Calculated properties

| formula | system | theory | remark | change in ionisation energy from the bare film (from the bulk band edge, mean of both faces) [eV] |
|---|---|---|---|---|
| polar o-phase (Pca21) Hf0.5Zr0.5O2 (111) film with 5 layers of metal ions and vacuum on both sides | polar axis along [001], Hf and Zr ordered in alternate layers, 1×2 supercell, OH⁻ and H⁺ adsorbed on the positive and negative faces respectively, 1 of each per 91 Å² | one-shot HSE06 on r²SCAN+rVV10 orbitals and geometries | not checked against measurements; sensitive to the arrangement of H | -0.33 |
| unsupported w-GaN(11-20) film (P6_3mc, 10 cation layers) | 1 H2O adsorbed on each surface per 29 Å² cell | one-shot HSE06 on r²SCAN+rVV10 orbitals and geometries | not checked against measurements; sensitive to the arrangement of H | 0.86 |
| freestanding (-111)-oriented monoclinic ZrO2 (P21/c) thin film with a thickness of 3 cation layers | 4 H2O adsorbed on each surface per 44 Å² cell | one-shot HSE06 on r²SCAN+rVV10 orbitals and geometries | not checked against measurements; some molecules are loosely bound and turn easily; sensitive to the arrangement of H | -1.05 |
| freestanding (100)-oriented monoclinic HfO2 (P21/c) thin film with a thickness of 6 cation layers | substitutional NH on O sites, 1 per side per 27 Å² cell | one-shot HSE06 on r²SCAN+rVV10 orbitals and geometries | not checked against measurements; sensitive to the arrangement of H | -1.58 |
| unsupported 4-cation-layer slab model of the rutile (P42/mnm) SnO2 (110) surface | 2×1 surface unit cell, area 43 Å², NH3 adsorbed on both sides, 1 on each | one-shot HSE06 on r²SCAN+rVV10 orbitals and geometries | not checked against measurements; sensitive to the arrangement of H | -1.98 |
| unsupported 10-cation-layer slab model of the rutile (P42/mnm) TiO2 (001) surface | 2×2 surface unit cell, area 84 Å², NH3 adsorbed on both sides, 4 on each | one-shot HSE06 on r²SCAN+rVV10 orbitals and geometries | not checked against measurements; sensitive to the arrangement of H | -1.98 |
| a free-standing (100) film of 8 cation layers cut from rock salt (Fm-3m) MgO | 2×2 cell, with 4 HF taken up on each face per 35 Å² cell | one-shot HSE06 on r²SCAN+rVV10 orbitals and geometries | not checked against measurements; it may have no barrier to the lower form; sensitive to the arrangement of H; only metastable | 2.07 |